Calculated properties

formula; symmetry; functional; calculated density [g/cm³]; average nearest-neighbour interatomic distance [angstrom]; cell parameter a [angstrom]; b-axis lattice constant [angstrom]; cell parameter along the c axis [angstrom]; average of the 6 shortest interatomic distances from the Zr site [angstrom]
ordered ZrSn₀.₅Si₀.₅O₄; Pmmm, No. 47; PBEsol; 5.511; 1.964; 3.102; 6.585; 6.744; 2.087